r2SCANh gives Ag2 Hg1 Se2 Si1 Te2 (C2) a calculated Eg^dir of 0.94 eV, a calculated energy gap including spin-orbit interaction of 0.79 eV, a ρ of 6.29 g/cm3 and a formation energy ΔEcp relative to the most competing phases of 60 meV/atom.
HSE gives LiLa2NbO6 (P21/c) a calculated Eg^dir of 5.23 eV, a calculated energy gap including spin-orbit interaction of 5.16 eV, a ρ of 6.10 g/cm3 and a formation energy ΔEcp relative to the most competing phases of 12 meV/atom.
HSE gives K2 Te3 Th1 (C2/m) a calculated Eg^dir of 2.71 eV, a ρ of 4.85 g/cm3 and a formation energy ΔEcp relative to the most competing phases of -148 meV/atom.
HSE predicts that Ba2 Se3 Zn1 (Pnma) has a calculated Eg^dir of 2.65 eV.